| Formula | Space group | System | Method | Remark | Energy of substitution [eV] |
|---|---|---|---|---|---|
| Y3In3TiS8 | R-3m | Se substituting for S (5-fold site), 1 in 16 | SOGGA11 | - | 0.10 |
| Co3FeSc2 | R-3m, #166 | substitutional hafnium impurity at the scandium site, 1 in 8 | hybrid DFT (HSE06) | doubtful: it includes the strain energy of another functional's geometry | 0.11 |